compound  space group  case  functional  work function Φ [eV]
ZnMn$_{2}$Se$_{4}$ (zinc manganese selenide)  Fd$\bar{3}$m  (111) slab, terminated by a half layer of Mn, with Zn beneath  r²SCAN  4.53
Sc3Ni4Ge4  Immm  (001) surface, ending in Sc over 2 Ni  r²SCAN  3.26
L21 Co$_{2}$GeZn  -  (111) slab, terminated by a half layer of Co, with Ge beneath  r²SCAN  4.35
intermetallic TiRhIrZn  F$\bar{4}$3m  (100) slab, TiZn-terminated, with RhIr beneath  r²SCAN  3.76
HfZrN (hafnium zirconium nitride)  P3m1  (0001) slab, Hf-terminated, with N beneath  r²SCAN  4.65
Ba2MnIr3O12  R-3m  (0001) surface, ending in Mn over Ba  r²SCAN  3.54
intermetallic Mg$_{2}$RhPt  Fm$\bar{3}$m  (110) slab, Mg$_{2}$RhPt-terminated, with Mg$_{2}$RhPt beneath  r²SCAN  4.23
TmPtSi (thulium platinum silicide)  Pnma  (100) slab, Si-terminated, with Pt beneath  r²SCAN  5.01
intermetallic IrGa$_{3}$  P4$_{2}$/mnm  (111) slab, terminated by a half layer of Ga, with Ga beneath  r²SCAN  4.47
YbAu$_{2}$Si$_{2}$ (ytterbium gold silicide)  I4/mmm  (103) slab, Au-terminated, with Si beneath  r²SCAN  4.42
hexagonal MoP  -  (10$\bar{1}$1) slab, Mo-terminated, with P beneath  r²SCAN  4.33
intermetallic Ru$_{5}$Pt  P$\bar{6}$2m  (0001) slab, terminated by 3 Ru, with Ru$_{2}$Pt beneath  r²SCAN  5.19
AsPd$_{5}$Sb  P4/mmm  (001) slab, terminated by a half layer of As, with 2 Pd beneath  r²SCAN  5.08
intermetallic La$_{2}$MgGa$_{7}$  P$\bar{4}$m2  (100) slab, LaGa$_{4}$-terminated, with LaMgGa$_{3}$ beneath  r²SCAN  3.87
FeB-type CuY  Pnma  (001) slab, CuY-terminated, with CuY beneath  r²SCAN  3.14
CrSi2-type HfSn$_{2}$  -  (10$\bar{1}$0) slab, Hf-terminated, with 2 Sn beneath  r²SCAN  3.65
Bi$_{2}$La$_{6}$Sb$_{3}$Se  C2/m  (001) slab, terminated by a half layer of Se, with La beneath  r²SCAN+rVV10  2.89
Gd$_{2}$Re$_{3}$B$_{6}$ (gadolinium rhenium boride)  C2/c  (001) slab, terminated by a half layer of Re, with Gd beneath  r²SCAN  3.37
intermetallic HfTi$_{4}$Bi$_{4}$  I4/m  (110) slab, Bi-terminated, with Ti beneath  r²SCAN  4.02
CsCl-type GaRu  -  (111) slab, Ru-terminated, with Ga beneath  r²SCAN  4.65
intermetallic Mg$_{3}$In  P6$_{3}$/mmc  (10$\bar{1}$0) slab, MgIn-terminated, with 2 Mg beneath  r²SCAN  3.91
Hf$_{5}$N$_{2}$ (hafnium nitride)  C2/c  (331) slab, terminated by a half layer of Hf$_{5}$N$_{2}$, with Hf$_{5}$N$_{2}$ beneath  r²SCAN  3.32
Sc$_{4}$Se$_{3}$Si  I4/mmm  (101) slab, ScSe-terminated, with ScSe and ScSi beneath  r²SCAN  2.93
Ti3NbN4  Pm-3m  (100) surface, ending in TiNbN2 over Ti2N2  r²SCAN  2.71
intermetallic Pd$_{3}$CuAl$_{4}$  R3  (11$\bar{2}$0) slab, Al-terminated, with Al and PdAl beneath  r²SCAN  4.14
Sc$_{3}$Ge$_{7}$ (scandium germanide)  Cmmm  (010) slab, terminated by 2 Ge, with ScGe beneath  r²SCAN  4.48
B$_{2}$Fe$_{5}$Si  I4/mcm  (101) slab, Si-terminated, with Fe beneath  r²SCAN  4.70
La2Cu3Ga  Fmmm  (001) surface, ending in 2 La over CuGa  r²SCAN  2.62
RuP$_{3}$ (ruthenium phosphide)  P$\bar{1}$  (100) slab, P-terminated, with 2 P beneath  r²SCAN  5.03
intermetallic ScV$_{2}$Al$_{20}$  Fd$\bar{3}$m  (111) slab, terminated by 3 Al, with VAl$_{3}$ beneath  r²SCAN  4.35
ordered W$_{0.5}$Mo$_{0.5}$  P4/nmm  (101) slab, terminated by a half layer of Mo, with WMo beneath  r²SCAN  3.88
YRu2P2  I4/mmm  (001) surface, ending in half a plane of Y over P  r²SCAN  2.57